DFT results

crystal, space group, method, result
NbV2C2, R-3m, DFT-r2SCAN, D_calc 6.53 g/cm^3; energy above the lowest-energy combination of other phases 64 meV/atom; atomization energy per atom 6.77 eV per atom; DOS(EF) 0.49 per eV per atom
Cu1 Ga1 S1 Se1, I2_12_12_1, DFT-r2SCAN, D_calc 5.04 g/cm^3; energy above the lowest-energy combination of other phases 8 meV/atom; atomization energy per atom 3.69 eV per atom